Simulation summary

Q: What does r2SCAN give for Sr4HgSn2 (#166)?
A: The V_zz(Sn) is 0.83 ×10²¹ V/m² and the Sn-site field-gradient asymmetry parameter is 0.00.

Task: estimate the r2SCAN result for SrSiF6 (Fm-3m).
Answer: V_zz(Sr) 0.00 ×10²¹ V/m², V_zz(Si) 0.00 ×10²¹ V/m², V_zz(F) 12.8 ×10²¹ V/m² and F-site field-gradient asymmetry parameter 0.00

Q: What does r2SCAN give for CaAgAs (#186)?
A: The V_zz(Ca) is 0.36 ×10²¹ V/m², the Ca-site field-gradient asymmetry parameter is 0.00, the Ca quadrupolar coupling magnitude is 0.351 MHz, the highest zero-field quadrupole resonance frequency of the Ca nuclei is 0.075 MHz, the V_zz(Ag) is 14.8 ×10²¹ V/m² and the Ag-site field-gradient asymmetry parameter is 0.00.

Task: estimate the r2SCAN result for Zr4CuInN2 (#187).
Answer: V_zz(Cu) -7.18 ×10²¹ V/m², Cu-site field-gradient asymmetry parameter 0.00, Cu quadrupolar coupling magnitude 38.2 MHz, highest zero-field quadrupole resonance frequency of the Cu nuclei 19.1 MHz, V_zz(In) -24.1 ×10²¹ V/m² and In-site field-gradient asymmetry parameter 0.00

Q: What does r2SCAN+U give for Ag4Ni3Sb2O10 (#12)?
A: The V_zz(Sb) is 6.60 ×10²¹ V/m², the Sb-site field-gradient asymmetry parameter is 0.15, the Sb quadrupolar coupling magnitude is 86.7 MHz and the highest zero-field quadrupole resonance frequency of the Sb nuclei is 25.9 MHz.

Task: estimate the r2SCAN+rVV10 result for RbPdTe (C2/m).
Answer: V_zz(Rb) -2.55 ×10²¹ V/m², Rb-site field-gradient asymmetry parameter 0.23, Rb quadrupolar coupling magnitude 8.23 MHz, highest zero-field quadrupole resonance frequency of the Rb nuclei 4.15 MHz, V_zz(Pd) 4.35 ×10²¹ V/m² and Pd-site field-gradient asymmetry parameter 0.98

Task: estimate the r2SCAN+rVV10 result for Cs2BeZrSe4 (#70).
Answer: V_zz(Se) 11.3 ×10²¹ V/m² and Se-site field-gradient asymmetry parameter 0.28

Task: estimate the r2SCAN result for LiY2AlO (#123).
Answer: V_zz(Al) 0.66 ×10²¹ V/m², Al-site field-gradient asymmetry parameter 0.00, Al quadrupolar coupling magnitude 2.35 MHz, highest zero-field quadrupole resonance frequency of the Al nuclei 0.704 MHz, V_zz(O) 0.11 ×10²¹ V/m² and O-site field-gradient asymmetry parameter 0.00

Task: estimate the r2SCAN+rVV10 result for Ba3Si2As4 (#15).
Answer: V_zz(Si) 2.81 ×10²¹ V/m² and Si-site field-gradient asymmetry parameter 0.74

Task: estimate the r2SCAN result for Zr3Ti3CoAs2 (#189).
Answer: V_zz(Zr) -4.67 ×10²¹ V/m², Zr-site field-gradient asymmetry parameter 0.74, Zr quadrupolar coupling magnitude 19.9 MHz, highest zero-field quadrupole resonance frequency of the Zr nuclei 5.50 MHz, V_zz(Ti) -1.82 ×10²¹ V/m² and Ti-site field-gradient asymmetry parameter 0.87

Task: estimate the r2SCAN+rVV10 result for Fr4K2BiSb (#187).
Answer: V_zz(Bi) 7.48 ×10²¹ V/m², Bi-site field-gradient asymmetry parameter 0.00, Bi quadrupolar coupling magnitude 76.3 MHz, highest zero-field quadrupole resonance frequency of the Bi nuclei 12.7 MHz, V_zz(Sb) 2.27 ×10²¹ V/m² and Sb-site field-gradient asymmetry parameter 0.00

Task: estimate the r2SCAN result for LiGd4AuO8 (#65).
Answer: V_zz(Li) 0.34 ×10²¹ V/m², Li-site field-gradient asymmetry parameter 0.00, Li quadrupolar coupling magnitude 0.331 MHz and highest zero-field quadrupole resonance frequency of the Li nuclei 0.166 MHz

Q: What does r2SCAN give for La2Au4Zn3Ga (#115)?
A: The V_zz(La) is 3.16 ×10²¹ V/m², the La-site field-gradient asymmetry parameter is 0.58, the La quadrupolar coupling magnitude is 15.7 MHz, the highest zero-field quadrupole resonance frequency of the La nuclei is 3.25 MHz, the V_zz(Ga) is -1.94 ×10²¹ V/m² and the Ga-site field-gradient asymmetry parameter is 0.00.

Q: What does r2SCAN give for V5W4Ru (#123)?
A: The V_zz(Ru) is -5.35 ×10²¹ V/m², the Ru-site field-gradient asymmetry parameter is 0.00, the Ru quadrupolar coupling magnitude is 59.5 MHz and the highest zero-field quadrupole resonance frequency of the Ru nuclei is 17.8 MHz.

Q: What does r2SCAN give for PtCu3Zn (#12)?
A: The V_zz(Zn) is 3.26 ×10²¹ V/m², the Zn-site field-gradient asymmetry parameter is 0.40, the Zn quadrupolar coupling magnitude is 9.61 MHz and the highest zero-field quadrupole resonance frequency of the Zn nuclei is 2.80 MHz.

Task: estimate the r2SCAN result for ScZrAl (#107).
Answer: V_zz(Sc) -0.55 ×10²¹ V/m², Sc-site field-gradient asymmetry parameter 0.00, Sc quadrupolar coupling magnitude 2.94 MHz, highest zero-field quadrupole resonance frequency of the Sc nuclei 0.629 MHz, V_zz(Zr) 2.86 ×10²¹ V/m² and Zr-site field-gradient asymmetry parameter 0.00

Task: estimate the r2SCAN result for Ca2MnNi4Ge3 (P-4m2).
Answer: V_zz(Ca) 0.76 ×10²¹ V/m², Ca-site field-gradient asymmetry parameter 0.46, Ca quadrupolar coupling magnitude 0.748 MHz, highest zero-field quadrupole resonance frequency of the Ca nuclei 0.157 MHz, V_zz(Mn) 2.84 ×10²¹ V/m² and Mn-site field-gradient asymmetry parameter 0.00

Task: estimate the r2SCAN+rVV10 result for CaLaSeS (#160).
Answer: V_zz(Ca) 0.14 ×10²¹ V/m², Ca-site field-gradient asymmetry parameter 0.00, Ca quadrupolar coupling magnitude 0.134 MHz, highest zero-field quadrupole resonance frequency of the Ca nuclei 0.029 MHz, V_zz(La) -1.88 ×10²¹ V/m² and La-site field-gradient asymmetry parameter 0.00

Q: What does r2SCAN+rVV10 give for BaO (P63/mmc)?
A: The V_zz(Ba) is -1.07 ×10²¹ V/m², the Ba-site field-gradient asymmetry parameter is 0.00, the Ba quadrupolar coupling magnitude is 6.08 MHz, the highest zero-field quadrupole resonance frequency of the Ba nuclei is 3.04 MHz, the V_zz(O) is -0.36 ×10²¹ V/m² and the O-site field-gradient asymmetry parameter is 0.00.

Q: What does r2SCAN+rVV10 give for NaICl6 (C2/c)?
A: The V_zz(Na) is 0.59 ×10²¹ V/m², the Na-site field-gradient asymmetry parameter is 0.04, the Na quadrupolar coupling magnitude is 1.49 MHz, the highest zero-field quadrupole resonance frequency of the Na nuclei is 0.745 MHz, the V_zz(I) is -2.37 ×10²¹ V/m² and the I-site field-gradient asymmetry parameter is 0.97.

Task: estimate the r2SCAN result for La2Ni3RhSn4 (#115).
Answer: V_zz(La) 2.64 ×10²¹ V/m², La-site field-gradient asymmetry parameter 0.70, La quadrupolar coupling magnitude 13.2 MHz, highest zero-field quadrupole resonance frequency of the La nuclei 2.67 MHz, V_zz(Rh) -2.93 ×10²¹ V/m² and Rh-site field-gradient asymmetry parameter 0.00

Task: estimate the r2SCAN result for CaMg3Pt (P21/m).
Answer: V_zz(Ca) 2.72 ×10²¹ V/m², Ca-site field-gradient asymmetry parameter 0.69, Ca quadrupolar coupling magnitude 2.68 MHz and highest zero-field quadrupole resonance frequency of the Ca nuclei 0.545 MHz

Task: estimate the r2SCAN+rVV10 result for HgC4N2H4Br2 (C2/m).
Answer: V_zz(H) 2.66 ×10²¹ V/m², H-site field-gradient asymmetry parameter 0.07, H quadrupolar coupling magnitude 0.184 MHz, highest zero-field quadrupole resonance frequency of the H nuclei 0.141 MHz, V_zz(Br) -19.3 ×10²¹ V/m² and Br-site field-gradient asymmetry parameter 0.24

Task: estimate the r2SCAN+rVV10 result for Cs5BaTaP4 (Cc).
Answer: V_zz(Ba) -13.4 ×10²¹ V/m², Ba-site field-gradient asymmetry parameter 0.48, Ba quadrupolar coupling magnitude 76.2 MHz, highest zero-field quadrupole resonance frequency of the Ba nuclei 39.5 MHz, V_zz(Ta) -3.86 ×10²¹ V/m² and Ta-site field-gradient asymmetry parameter 0.84

Task: estimate the r2SCAN+rVV10 result for K2CuSnCl5 (Cmc21).
Answer: V_zz(Cu) 11.5 ×10²¹ V/m², Cu-site field-gradient asymmetry parameter 0.05, Cu quadrupolar coupling magnitude 61.2 MHz, highest zero-field quadrupole resonance frequency of the Cu nuclei 30.6 MHz, V_zz(Sn) -7.81 ×10²¹ V/m² and Sn-site field-gradient asymmetry parameter 0.23

Task: estimate the r2SCAN result for BaCu4As2 (Cmmm).
Answer: V_zz(Ba) -3.94 ×10²¹ V/m², Ba-site field-gradient asymmetry parameter 0.48, Ba quadrupolar coupling magnitude 22.5 MHz, highest zero-field quadrupole resonance frequency of the Ba nuclei 11.7 MHz, V_zz(As) 5.27 ×10²¹ V/m² and As-site field-gradient asymmetry parameter 0.73

Task: estimate the r2SCAN+U+rVV10 result for K3Tl3MnBr8 (R-3m).
Answer: V_zz(Mn) -0.009 ×10²¹ V/m², Mn-site field-gradient asymmetry parameter 0.00, Mn quadrupolar coupling magnitude 0.068 MHz and highest zero-field quadrupole resonance frequency of the Mn nuclei 0.021 MHz

Task: estimate the r2SCAN result for Sr2Pt2Al (#43).
Answer: V_zz(Sr) -8.02 ×10²¹ V/m², Sr-site field-gradient asymmetry parameter 0.91, Sr quadrupolar coupling magnitude 59.1 MHz, highest zero-field quadrupole resonance frequency of the Sr nuclei 9.15 MHz, V_zz(Al) -2.34 ×10²¹ V/m² and Al-site field-gradient asymmetry parameter 0.70

Task: estimate the r2SCAN result for Ti5Bi4 (I4/m).
Answer: V_zz(Bi) -26.7 ×10²¹ V/m², Bi-site field-gradient asymmetry parameter 0.36, Bi quadrupolar coupling magnitude 273 MHz and highest zero-field quadrupole resonance frequency of the Bi nuclei 44.9 MHz

Task: estimate the r2SCAN result for LuYV2O8 (#119).
Answer: V_zz(Lu) 10.3 ×10²¹ V/m², Lu-site field-gradient asymmetry parameter 0.00, Lu quadrupolar coupling magnitude 869 MHz, highest zero-field quadrupole resonance frequency of the Lu nuclei 186 MHz, V_zz(Y) 5.41 ×10²¹ V/m² and Y-site field-gradient asymmetry parameter 0.00

Task: estimate the r2SCAN+rVV10 result for Rb3MnNp2Te6 (#12).
Answer: V_zz(Mn) 0.33 ×10²¹ V/m², Mn-site field-gradient asymmetry parameter 0.49, Mn quadrupolar coupling magnitude 2.64 MHz and highest zero-field quadrupole resonance frequency of the Mn nuclei 0.760 MHz

Q: What does r2SCAN give for La2ScNiIr2Sn3 (#38)?
A: The V_zz(La) is 7.02 ×10²¹ V/m², the La-site field-gradient asymmetry parameter is 0.65, the La quadrupolar coupling magnitude is 34.9 MHz, the highest zero-field quadrupole resonance frequency of the La nuclei is 7.15 MHz, the V_zz(Sc) is 2.87 ×10²¹ V/m² and the Sc-site field-gradient asymmetry parameter is 0.93.